Computed values

Calculations on CoFeHf8Zn2 (I4/mmm, #139) with DFT-r2SCAN yield a transverse speed of sound in a polycrystal of 2.259 km/s and an elastic Debye temperature of 282.9 K.
With DFT-PBEsol, we obtain for Li4Sn2S5O (Cm) a transverse speed of sound in a polycrystal of 2.131 km/s and an elastic Debye temperature of 264.4 K.
With DFT-PBEsol, we obtain for GeNi7 (P-6m2, #187) a transverse speed of sound in a polycrystal of 2.910 km/s and an elastic Debye temperature of 441.7 K.
Calculations on NbRu4Al3 (I41/amd) with PET-MAD-S 1.6 (machine-learned potential) yield a transverse speed of sound in a polycrystal of 3.650 km/s and an elastic Debye temperature of 502.2 K.
With DFT-r2SCAN, we obtain for AlAs4B3 (Amm2, #38) a transverse speed of sound in a polycrystal of 4.339 km/s and an elastic Debye temperature of 564.8 K.
With DFT-r2SCAN, we obtain for Cd3FeIr4 (P4/mmm, #123) a transverse speed of sound in a polycrystal of 2.052 km/s and an elastic Debye temperature of 274.1 K.
With DFT-PBEsol, we obtain for NiPtW2 (Pmmm, #47) a transverse speed of sound in a polycrystal of 2.457 km/s and an elastic Debye temperature of 339.7 K.
Calculations on Ca2Cl3Cs2FH2 (Cmme, #67) with SevenNet-0+D3(BJ) (machine-learned potential) yield a transverse speed of sound in a polycrystal of 2.304 km/s and an elastic Debye temperature of 259.8 K.
Calculations on SrPtH4 (Immm) with DFT-PBEsol yield a transverse speed of sound in a polycrystal of 1.727 km/s and an elastic Debye temperature of 252.3 K.
With PET-OMat-S (machine-learned potential), we obtain for La2BiTe (Cmme) a transverse speed of sound in a polycrystal of 1.781 km/s and an elastic Debye temperature of 180.1 K.
With DFT (LDA), we obtain for CdSe (Fm-3m, #225) a transverse speed of sound in a polycrystal of 2.236 km/s and an elastic Debye temperature of 265.8 K. Measurements on CdSe (P63mc) find a transverse speed of sound of 1.59 km/s and a Debye temperature of 181 K.
With PET-MAD-S 1.6+D3(BJ) (machine-learned potential), we obtain for ordered SrTe0.25Se0.75 (I4/mmm, #139) a transverse speed of sound in a polycrystal of 2.481 km/s and an elastic Debye temperature of 258.0 K.
With DFT-PBEsol, we obtain for As4Rh3V (Pm, #6) a transverse speed of sound in a polycrystal of 2.724 km/s and an elastic Debye temperature of 367.3 K.
With DFT-PBEsol, we obtain for Li2S2SeSn (Cmc21, #36) a transverse speed of sound in a polycrystal of 1.915 km/s and an elastic Debye temperature of 224.2 K.
Calculations on GdCoGe3 (I4mm) with DFT-r2SCAN yield a transverse speed of sound in a polycrystal of 2.600 km/s and an elastic Debye temperature of 331.6 K.
With SG4, we obtain for As3Ga2In4P3 (P-4m2, #115) a transverse speed of sound in a polycrystal of 2.521 km/s and an elastic Debye temperature of 287.4 K.